First-principles data

When Cd3Se2Te (space group P3m1) (under biaxial strain of +3% in the (0001) plane, other dimensions fixed) is calculated with MACE-MPA-0+D3(BJ) (machine-learned potential) (remark: without LO-TO splitting), the highest Γ-point phonon frequency is 174 cm⁻¹.